Computed values

Q: What does r²SCAN on PBEsol geometries give for random substitution of copper by molybdenum in Cu (Fm$\bar{3}$m, No. 225) (12.0 defects per 100 lattice sites, initialized ferromagnetically) (remark: this functional tends to overestimate metals' moments; relaxed without spin)?
A: The electronic density of states at the Fermi energy, N(E$_F$) is 0.46 states/(eV atom).

Task: estimate the rev-vdW-DF2 result for CH$_3$ adsorbed at 2.5 acac nm⁻² precoverage on the Al-terminated RuAl(100) surface (1.61 nm² cell, acac: acetylacetonate).
Answer: shortest C–Al bond length between adsorbate and surface 2.02 Å and carbon–hydrogen bond length in the adsorbate 1.10 Å

Q: What does LAK on r²SCAN geometries give for an O atom (bonded to 2 Ga and 1 Zn; 3.22 Å from the defect) at interstitial H (charge -1; as a hydroxyl; nearest metals In at 2.6 Å, Ga at 2.6 Å, In at 2.6 Å, In at 2.6 Å and Ga at 2.9 Å) in amorphous indium gallium zinc oxide with an atomic ratio of In:Ga:Zn = 3:2:1 (remark: such values missed their lab check; a learned potential made the glass; it may ionize in a larger cell; metals trap two of the electrons, and in HSE06 such forms are almost never as stable as charge +1)?
A: The C_Q (e²qQ/h) of ¹⁷O is 5.36 MHz.

Q: What does DFT-LDA give for P42/nmc tetragonal HfO$_2$, Tb on 18.8% of cation sites, compensating O vacancies on 4.69% of O sites (fully relaxed, single Hf$_{26}$Tb$_6$O$_{61}$ SQS) (remark: not checked against measurements; the tetragonal cell is distorted, and is tetragonal only on average; nearer to cubic than to tetragonal)?
A: The shortest pseudocubic lattice parameter is 5.076 Å, the pseudocubic lattice parameter b$_{pc}$, with a$_{pc}$ ≤ b$_{pc}$ ≤ c$_{pc}$ is 5.078 Å and the longest edge of the pseudocubic cell is 5.079 Å.

Q: What does r²SCAN+rVV10 give for polar orthorhombic HfO$_2$ (space group 29) with cation-site Ho at 18.8% and compensating O vacancies on 4.69% of the O sublattice (fully relaxed, single Hf$_{26}$Ho$_6$O$_{61}$ SQS) (remark: not checked against measurements; the polar phase is strongly distorted)?
A: The direction-averaged optical permittivity is 4.57.

Task: estimate the r²SCAN result for a C dangling bond (backed by three Si) near the interface of Al2O3 on 4H-SiC(0001) (0.9 Å into the 4H-SiC from interface 2, the C face, (000-1), of 4H-SiC against Al2O3, total charge 0, reaction: C-H + H′2 → C-H′ + HH′) (remark: one path at one site in one model; only H's modes are counted; the same calculation in HSE06 missed its lab check).
Answer: ZPE(TS) − ZPE(initial state), H isotope -0.129 eV, zero-point vibrational energy (ZPVE) correction to the forward barrier height, deuterium case -0.091 eV, zero-point vibrational energy correction to the reverse activation barrier, ordinary hydrogen (¹H) -0.130 eV, ZPE correction to the reverse activation energy (D) -0.092 eV, zero-point energy of the products minus that of the reactants, with hydrogen 0.001 eV and reaction ZPE change, products minus reactants, with D 0.001 eV

Q: What does DFT-LDA give for ZrO$_2$:Ce (Pca2₁, Ce on 12.5% of cation sites) (ε = 0% (biaxial), (001) film, Zr$_{28}$Ce$_4$O$_{64}$ SQS supercell, uniform P reversal along the tetragonal-mediated path) (remark: not checked against measurements)?
A: The polarisation switching barrier is 19.5 meV per formula unit, the energy of the switched state referenced to the as-built state, dopants staying on the same sites is 3.3 meV per formula unit and the P$_s$ = ΔP/2 along the c axis is 49.1 μC/cm².

Task: estimate the transition-state theory on r²SCAN+rVV10 result for the reaction Ge-O-H* + GaMe3 → Ge-O-GaMe2* + CH4 (next cycle's ligand exchange; following O-H* + GeCl4 → O-GeCl3* + HCl and then O-GeCl3* + H2O → O-GeCl2(OH)* + HCl and then O-GeCl2(OH)* + H2O → O-GeCl(OH)2* + HCl and then O-GeCl(OH)2* + H2O → O-Ge(OH)3* + HCl; the grafted Ge is bonded to one O of the surface) on α-cristobalite SiO$_2$(101) with a single-silanol surface concentration of 4.9 × 10¹⁴ cm⁻² (periodic cell with a 1.63 nm² cross section) (remark: this method missed its lab check on barriers).
Answer: log10 of the barrier-crossing rate in s⁻¹ per vacant site from the gas phase at 100 °C and 1 Torr 2.0, log10 of the barrier-crossing rate in s⁻¹ per vacant site from the gas phase at 200 °C and 1 Torr 1.5, log10 of the barrier-crossing rate in s⁻¹ per vacant site from the gas phase at 300 °C and 1 Torr 1.3, log10 of the barrier-crossing rate in s⁻¹ per vacant site from the gas phase at 400 °C and 1 Torr 1.1, common logarithm of the rate coefficient in s⁻¹ for reaction from the adsorbed state at T = 100 °C 4.0 and common logarithm of the rate coefficient in s⁻¹ for reaction from the adsorbed state at T = 200 °C 5.8

Task: estimate the B3LYP-D4/C-PCM result for the aqueous AlCl₂(H₂O)-SbH₂ + HBr reaction (Al–Sb cleavage, AlSb cluster model) (microsolvated by 3 additional H2O, c(preassociated etchant) = 1 mol/L, direct path without an adduct) (remark: this method missed its lab check; the metal has fewer neighbors than in many solids, so may react far more easily than its film; the metal may hold too few waters; ωB97M-V's barriers on metals are below measured ones).
Answer: free energy difference at 25 °C between the two points that fix the ωB97M-V barrier (upper minus lower) 51.0 kJ/mol

Q: What does RPBE//rev-vdW-DF2 give for Al(CH$_3$)$_2$Cl/Al-terminated Al$_3$Ta(110) with an Br precoverage of 7.2 nm⁻² (simulation cell of 1.4 nm² in the surface plane) (remark: the same calculation in rev-vdW-DF2 missed its lab check on clean surfaces; the surface itself rearranges; the layer rearranges into a lower form than its reference; may include a further rebuilding of the surface)?
A: The E$_{ad}$ (negative = bound) is 0.37 eV.

Task: estimate the LAK with a full core hole on r²SCAN geometries result for an O atom (neighbours Ga at 1.83 Å (which has 5 O), Ga at 1.96 Å (5 O), In at 2.26 Å (5 O)) in amorphous indium gallium zinc oxide with an atomic ratio of In:Ga:Zn = 2:3:1 (lower-energy rearrangement of defect-free quenched sample 1, with a broadening of 1 eV, photon energies calibrated to the peak measured for ZnO) (remark: such values missed their lab check; a learned potential made the glass).
Answer: O K-edge onset energy (σ = 0.25 Mb) 531.67 eV, center of gravity of the O K-edge absorption from 528 to 548 eV 538.37 eV, energy of the 1st of 2 peaks in the oxygen K-edge X-ray absorption spectrum 534.1 eV and energy of the 2nd of 2 peaks in the O K-edge XANES 538.8 eV

Task: estimate the r²SCAN ΔSCF on r²SCAN+rVV10 geometries result for an F atom (bonded to C; F-C 1.33 Å) of intact adsorbed octafluorocyclobutane on bare AlN(10-10) (coverage 1.08 per nm²) (remark: not checked against measurements; less sure, as electrons probably drifted into a level that the hole pulls down).
Answer: F 1s BE shift (reference: F attached to C in C$_4$F$_8$ vapor) -0.45 eV and final-state relaxation contribution to the F 1s chemical shift from fluorine bonded to carbon in the free C$_4$F$_8$ molecule -1.48 eV

Q: What does r²SCAN on HSE06 geometries give for Ge on Y's site next to N on O's site in cubic Y2O3 (Ia-3) (charge -1, spin 1/2, on the Y site with 6 O at a mean 2.28 Å, about C1 symmetry, nucleus: O with 1 Ge at 1.91 Å and 3 Y at 2.32 to 2.40 Å, 1.91 Å from the atom with the most spin) (remark: this charge is never the stable one)?
A: The electric quadrupole interaction constant eQV_zz/h of O-17 is -4.03 MHz and the spin density integrated over the atom's Voronoi cell is 0.078 electrons.

Q: What does r²SCAN ΔSCF give for an O atom (neighbours Ga at 1.86 Å (which has 3 O), In at 2.06 Å (5 O), In at 2.21 Å (5 O); 2.45 Å from the defect) at an O vacancy holding one H (charge -1; as H on metal; the missing O was bonded to 2 In and 2 Ga; nearest metals Ga at 1.8 Å, In at 2.3 Å, In at 2.6 Å, Ga at 3.4 Å and Ga at 3.5 Å) in amorphous In-Ga oxide (In:Ga = 3:1) (remark: not checked against measurements; a learned potential made the glass; the structure isn't a minimum in HSE06; it may ionize in a larger cell; metals trap two of the electrons, and in HSE06 such forms are almost never as stable as charge +1; includes a lasting rearrangement of the glass; without the cell's charged background, about 0.2 eV higher per unit of positive charge)?
A: The O 1s core-level binding energy shift relative to the O average in the defect-free film is -0.18 eV.

Task: estimate the r²SCAN-D4//ωB97X-D3(BJ) result for the gas-phase dissociative ionization e⁻ + Hf(OMe)4(thf) → Hf(OMe)4 + THF⁺ + 2 e⁻ (thf: tetrahydrofuran) (remark: not checked against measurements).
Answer: thermochemical threshold at 0 K 9.47 eV

Q: What does r²SCAN give for a Ga atom (bonded to 5 O; 3.51 Å from the defect) at interstitial H (charge -1; as H on metal; nearest metals Ga at 1.5 Å, Zn at 2.0 Å, Ga at 3.0 Å, Ga at 3.3 Å and Ga at 3.3 Å) in non-crystalline Ga-Zn oxide of metal composition Ga:Zn = 5:1 (remark: such values missed their lab check; a learned potential made the glass; usually not the lowest form at this charge; includes a lasting rearrangement of the glass)?
A: The ⁷¹Ga NMR quadrupolar coupling parameter C_Q is 7.4 MHz and the asymmetry parameter of the nuclear quadrupole interaction is 0.77.

Q: What does r²SCAN+rVV10 give for a 2-atom Au cluster on Mo(110), with half a layer of O in threefold hollows (2×1) (lowest heaped or upright form)?
A: The shortest Au-Au distance in the cluster is 2.50 Å, the distance to the nearest surface Mo atom is 2.68 Å, the Q$_{Bader}$ of the cluster is -0.50 e, the Hirshfeld-partitioned net spin moment on the supported cluster is 0.0 μ_B and the adhesion energy relative to the free cluster frozen in its supported geometry (positive = bound) is 2.92 eV.

Task: estimate the HISS result for C substituting for O (CO) in polar orthorhombic HfO$_2$ (Pca2$_1$, No. 29) (on O bonded to 4 Hf at 2.18 Å on average, magnetization 0 μB per cell at charge +4 and 1 μB per cell at charge +3, not the lowest-energy form at charge +3) (remark: it has rearranged away from the named sites; such values missed their lab check).
Answer: classical (Franck-Condon) emission energy for radiative electron capture at charge +4 0.52 eV, vertical photoionisation energy for electron release from charge state +3 3.41 eV, vertical emission energy for radiative hole capture at charge state +3 3.56 eV and vertical photoionization energy for hole emission from charge state +4 6.45 eV

Task: estimate the r²SCAN result for a Ga atom (bonded to 4 O; 3.60 Å from the defect) at interstitial H (charge +1; as a hydroxyl; nearest metals Ga at 2.4 Å, Zn at 2.4 Å, Ga at 3.0 Å, Zn at 3.1 Å and Zn at 3.5 Å) in amorphous Ga-Zn oxide (Ga:Zn = 1:1) (remark: such values missed their lab check; a learned potential made the glass).
Answer: ⁷¹Ga NMR quadrupolar coupling parameter C_Q -13.1 MHz and asymmetry parameter of the nuclear quadrupole interaction 0.43

Q: What does r²SCAN+rVV10 give for monolayer TiOCl$_2$ in the NbOI$_2$ structure (transition state of coherent polarization reversal at fixed lattice) (remark: not checked against measurements)?
A: The d$_{min}$(Ti–O) for Ti with CN = 6 is 1.68 Å, the maximum Ti-O distance for Ti with 6 neighbors is 2.06 Å, the d$_{min}$(Ti–Cl) for Ti with CN = 6 is 2.42 Å and the maximum Ti-Cl distance for Ti with 6 neighbors is 2.43 Å.

Task: estimate the G0W0@ωB97X-D3(BJ)//ωB97X-D3(BJ) result for gaseous CClBr (name: bromochloromethylene) (remark: not checked against measurements).
Answer: negative of the energy of occupied level 7 relative to vacuum, counted from the highest, degenerate levels grouped 25.3 eV and negative of the energy of occupied level 8 relative to vacuum, counted from the highest, degenerate levels grouped 28.0 eV

Task: estimate the r²SCAN result for an O atom (neighbours In at 2.06 Å (which has 6 O), In at 2.07 Å (6 O), In at 2.08 Å (6 O); 3.86 Å from the defect) at an O vacancy holding one H (charge -1; as H on metal; the missing O was bonded to 1 In and 3 Zn; nearest metals Zn at 1.9 Å, Zn at 2.1 Å, Zn at 2.1 Å, In at 2.2 Å and Zn at 3.1 Å) in amorphous In-Zn oxide (In:Zn = 1:3) (remark: such values missed their lab check; a learned potential made the glass; it may ionize in a larger cell; metals trap two of the electrons, and in HSE06 such forms are almost never as stable as charge +1).
Answer: C_Q (e²qQ/h) of ¹⁷O 4.40 MHz and asymmetry parameter of the nuclear quadrupole interaction 0.81

Q: What does r²SCAN ΔSCF on r²SCAN+rVV10 geometries give for a Cl atom (in Cl2Hf; bonded to Hf, and to Ta of the surface; one of 2 alike) of reacted HfCl4 (split into Cl2Hf (on Ta) and 2 × Cl (on Ta)) on bare θ-TaN(0001), ending in Ta (surface concentration Γ = 1.12 nm⁻²) (remark: its lab check passed, but had no case like this; the surface is metastable, as it has a lower form; other products may be lower)?
A: The Cl 2p3/2 binding energy (referenced to the Fermi level, calibrated to one measured line) is 199.07 eV.

Task: estimate the HSE result for N substituting for O complexed with Ge substituting for Al (NO–GeAl) in alpha-Al$_2$O$_3$ (spin-1/2 center with charge +1 and roughly C1 symmetry).
Answer: combined contribution of all aluminum atoms to the net spin magnetisation 0.02 electrons, combined contribution of all germanium atoms to the net spin magnetisation 0.00 electrons, combined contribution of all nitrogen atoms to the net spin magnetisation 0.81 electrons and combined contribution of all oxygen atoms to the net spin magnetisation 0.17 electrons

Task: estimate the RPBE//rev-vdW-DF2 result for H abstraction from CH$_3$OH* forming CH$_2$OH* and H* on Ir(111) functionalized with 1.9 acac per nm² (1.61 nm² cell, acac: acetylacetonate) (remark: not checked against measurements).
Answer: ΔE of reaction with adsorbates at infinite separation -0.11 eV

Q: What does HISS give for Re on Ti's site in tetragonal SrTiO3 (I4/mcm) (net spin 0 μB at charge +3 and 1 μB at charge +2) (remark: depends on the cell's size; may include a distortion of the host itself; such values missed their lab check)?
A: The Franck–Condon energy E$_{FC}$ in final charge state +3, from the ground-state geometry of initial charge state +2 is 1.05 eV, the Huang–Rhys factor S for relaxation in charge state +3 from the geometry of charge state +2 is 18, the effective vibrational quantum ħΩ at charge +3 along the generalized coordinate Q between charge states +3 and +2 is 49 meV, the Franck–Condon energy E$_{FC}$ in final charge state +2, from the ground-state geometry of initial charge state +3 is 1.05 eV, the Huang–Rhys factor S for relaxation in charge state +2 from the geometry of charge state +3 is 19 and the effective vibrational quantum ħΩ at charge +2 along the generalized coordinate Q between charge states +3 and +2 is 48 meV.

Task: estimate the r²SCAN result for a single vacancy complexed with substitutional O (VC–OC) in C (Fd$\bar{3}$m, No. 227) (spin state with total moment 3 μB for defect charge -1 and 2 μB for defect charge -2) (remark: the spin is unsure; the carrier changes its orbital on the way; from an extrapolated curve; such barriers missed their lab check, and real ones can be far lower).
Answer: classical barrier to electron trapping by the defect in charge state -1, from configuration-coordinate curves 0.03 eV

Task: estimate the r²SCAN+rVV10 result for the AbBcBbA BcCaCcB to AbBcBbA CaAbAaC sliding transition of a parallel WSi$_2$N$_4$ bilayer (layers pressed together at 4 GPa, registry given from bottom to top, anions as capital letters) (remark: not checked against measurements).
Answer: shear DW energy (FK model) 2.420 eV/nm, Frenkel-Kontorova tensile soliton energy 4.034 eV/nm and tensile DW width (FK model) 8.52 nm

Q: What does HSE06 on r²SCAN geometries give for an O atom (bonded to 3 Ga; 3.95 Å from the defect) at interstitial H (charge +1; as a hydroxyl; nearest metals Ga at 2.2 Å, Ga at 2.4 Å, Ga at 2.6 Å, Ga at 3.1 Å and Zn at 3.3 Å) in amorphous Ga-Zn oxide (Ga:Zn = 2:1) (remark: such values missed their lab check; a learned potential made the glass)?
A: The C_Q (e²qQ/h) of ¹⁷O is 5.59 MHz.

Task: estimate the DD-r²SCAN result for Y substituting for Hf complexed with Y substituting for Hf (YHf–YHf) in HfSiO$_4$ (I4$_1$/amd, No. 141) (ground-state configuration in each charge state) (remark: the supercell may bias an open shell's anisotropy; not checked against measurements).
Answer: rate of change of formation energy with (001) in-plane biaxial tensile strain at charge 0 -423 meV/%, strain derivative of the defect formation energy for uniaxial stress along [100] (tensile strain positive), charge state 0, minimum over defect orientations -262 meV/% and strain derivative of the defect formation energy for uniaxial stress along [100] (tensile strain positive), charge state 0, maximum over defect orientations -139 meV/%

Task: estimate the RPBE + harmonic transition-state theory on rescaled rev-vdW-DF2 geometries and vibrations result for inward hopping of F atoms at the Ti$_5$Si$_3$(0001) surface with Si/Ti termination (initial state: most stable surface site, final state: most stable subsurface site down to 2.15 Å, moving atom: the most weakly adsorbed of 2 F per cell (4.2 nm⁻²), others remain adsorbed) (remark: not checked against measurements; the saddle leads to a state with another adatom moved).
Answer: decadic logarithm of the 200 °C rate coefficient in s⁻¹ -5.4, decadic logarithm of the 300 °C rate coefficient in s⁻¹ -2.3 and decadic logarithm of the 400 °C rate coefficient in s⁻¹ -0.2

Q: What does rev-vdW-DF2//r²SCAN+rVV10 give for the reaction Cd(acac)* + F* + Sn(acac)2(g) → Cd(acac)2* + SnF(acac)(g) at a top Cd atom (originally bonded to 7 F) on CdF$_2$(111) (lateral cell area of 1.50 nm²) (remark: not checked against measurements)?
A: The reaction energy of the ligand's uptake is -0.05 eV.